Computed values

* MoZrSeTe₃ [P3m1]: rev-vdW-DF2 volume 26.4 Å3/atom